La2CoAgGa [P21/m, no. 11] | DFT (r2SCAN) (remark: metallic, and in good metals electrons carry most of the heat) | Pugh ratio (K/G): 2.60 | longitudinal wave velocity: 2.90 km/s | transverse speed of sound: 1.46 km/s | Debye velocity: 1.64 km/s | T_Debye: 168 K | minimum lattice contribution to the thermal conductivity: 0.38 W/(m·K)
C8H9N3 [P21/c, no. 14] | hybrid DFT (HSE06) | calculated energy band gap: 3.81 eV